{"formula": "Si(100)-2×1 passivated with one OH/H pair per dimer, OH aligned along one side of the row, after OH-to-F exchange at 3.4 nm⁻²", "case": "recoil ejection of SiF from the surface, 1.18 nm² cell, 0 K, one simulation of a 8.666 eV kick along the outward normal to the whole SiF unit, which is anchored by 3 Si-Si bonds and whose Si sits 1.51 Å below the top atom", "xc": "r2SCAN molecular dynamics", "maximum restoring force on SiF [eV/Å]": 4.66, "outward z-displacement of SiF at the point of maximum force [angstrom]": 1.19, "polar emission angle of SiF on clearing the surface [°]": 44, "in-plane translational energy of SiF on leaving the surface [eV]": 0.55, "rovibrational kinetic energy of SiF as it clears the surface [eV]": 0.06, "kinetic energy of the substrate when the SiF group clears the surface [eV]": 0.73}
{"formula": "HI* + Cl* → HCl* + I* on Rh(111) predosed to 6.0 Cl per nm²", "case": "slab area 1.01 × 10⁻¹⁴ cm² per cell", "xc": "r2SCAN+rVV10//rev-vdW-DF2", "remark": "the same calculation in rev-vdW-DF2 missed its lab check on clean surfaces' barriers; the barrier may be too low, as DFT didn't follow the whole path; DFT didn't follow the whole path; the slab's lower magnetic state isn't used", "E_TS − E_IS, with the reactants adsorbed separately as the initial state [eV]": 0.68, "activation energy of the reverse reaction from the separately adsorbed products [eV]": 1.32}
{"formula": "zinc-blende GaAs", "sg": "F-43m", "case": "C on As's site next to a vacancy of As, net spin 0 μB at charge 0 and 1 μB at charge -1, in a metastable form at charge 0", "xc": "HSE06 + one-dimensional multiphonon theory", "remark": "one charge is never the lowest (negative U); such values missed their lab check badly, and real capture can be far faster", "σ_n(T = 300 K) for direct multiphonon capture of an electron at a defect of charge 0 [cm²]": 1.1e-15, "σ_n(T = 150 K) for direct multiphonon capture of an electron at a defect of charge 0 [cm²]": 6.9e-16, "σ_n(T = 450 K) for direct multiphonon capture of an electron at a defect of charge 0 [cm²]": 1.1e-15, "nonradiative electron capture coefficient at 300 K, direct multiphonon emission, for a center initially in charge state 0 [cm³/s]": 5.1e-08, "thermal activation energy of σ_n near 300 K, electron capture at q = 0 [eV]": 0.00}
{"formula": "zinc-blende GaP", "sg": "#216", "case": "potassium-on-gallium substitution", "xc": "r2SCAN with HSE06 band edges", "remark": "not converged with the cell's size", "transition level ε(−/0) measured from the VBM [eV]": 0.80, "transition level ε(−/0) measured down from the CBM [eV]": 1.46}
{"formula": "the reaction Ru(C2H5)Cp(CO)2* + O* → Ru(C2H5)Cp(CO)* + CO2* on Ru(10-15)", "xc": "harmonic transition-state theory on rev-vdW-DF2", "remark": "this method missed its lab check on barriers; an adsorbate's ring lies on the surface, and has nearly left its metal; a lower path, on which other bonds change too, may exist; a much lower path may exist", "log10 of the reverse rate coefficient in s⁻¹ per surface site at 300 °C, for unit coverages of the reacting species": -13.7}
{"formula": "boron interstitial in the subsurface region of tetragonal WSi2(112) (Si-terminated)", "case": "B areal density 1.2 nm⁻², energetically preferred site in the top 2.15 Å of the solid", "xc": "rev-vdW-DF2", "remark": "this method missed its lab check on pure metals", "energy change on absorbing one boron atom from BH3 gas, leaving 3/2 H2 in the gas phase (negative if energy is released) [eV]": -0.46}
{"formula": "am-Ga2O3", "case": "O atom (neighbours Ga at 1.89 Å (which has 4 O), Ga at 1.97 Å (4 O), Ga at 2.02 Å (4 O); 2.01 Å from the defect) at an O vacancy (charge +1; the missing O was bonded to 3 Ga; nearest metals Ga at 1.9 Å, Ga at 2.2 Å, Ga at 3.1 Å, Ga at 3.1 Å and Ga at 3.2 Å)", "xc": "LAK on r2SCAN geometries", "remark": "a learned potential made the glass; this form is never the stable one in HSE06", "local s spin magnetization inside the PAW sphere [electrons]": 0.012, "p component of the local spin magnetization in the PAW sphere [electrons]": 0.077}
{"formula": "gas-phase reaction AlMeCl2(PMe3) → AlMeCl2 + PMe3", "xc": "a collision-limit estimate on PBE0-D3(BJ)", "remark": "not checked against measurements", "upper bound on log10(k∞/s⁻¹) at 200 °C": 3.6, "upper bound on log10(k∞/s⁻¹) at 300 °C": 6.2, "upper bound on log10(k∞/s⁻¹) at 400 °C": 8.1}
{"formula": "conversion of adsorbed Si2H6 to 2 SiH3 adsorbates on the (210) surface of HfSi (Si-terminated, axis order b < c < a)", "xc": "rev-vdW-DF2", "Si–Si distance at the transition state (breaking bond) [angstrom]": 3.43, "ν‡ (magnitude of the imaginary frequency, fixed slab) [cm^-1]": 124, "Bader charge on the adsorbate in the transition state (net) [e]": -0.73, "ZPVE correction to the forward barrier height [eV]": -0.02}
{"formula": "a Ga vacancy near the interface of Al2O3 on As-terminated In0.5Ga0.5As(001)", "case": "5.4 Å into the In0.5Ga0.5As from interface 1, the upper As-terminated (001) face of In0.5Ga0.5As against Al2O3, at a site bonded to 4 As", "xc": "HSE", "remark": "one site in one model; a metastable level; the defect moves or rebonds away from this site; not converged with the cell's size; this method missed its lab check; includes rebonding", "vertical trap level above E_V of In0.5Ga0.5As, charge state -1 → 0 [eV]": -0.01, "relaxation energy after the vertical transition from charge -1 to 0 [eV]": 0.38, "mass-weighted structural difference between the equilibrium geometries in charge states 0 and -1 [amu^½ Å]": 16.1}
{"formula": "aqueous [Pd(C2H4NO2)2]", "case": "square planar, singlet, ligand bound by 2 amine N and 2 carboxyl O; ligand, in any protonation state: glycinate", "xc": "ωB97M-V/SMD//B3LYP-D4 with no outer waters", "Wiberg bond index (WBI) for Pd–O(carboxyl)": 0.35, "Pd-N(amine) bond order (Wiberg)": 0.38}
{"formula": "AsH3 adsorbed on the clean Ni(111) surface", "case": "coverage 1.20 per nm², reacted: split into As (on Ni) and 3 × H (on Ni), 3 As-H bonds opened", "xc": "rev-vdW-DF2", "remark": "the same calculation in r2SCAN+rVV10 missed its lab check; other products may be lower", "reaction energy for chemisorption from the gas, with reaction at the surface (negative = exothermic) [eV]": -3.60}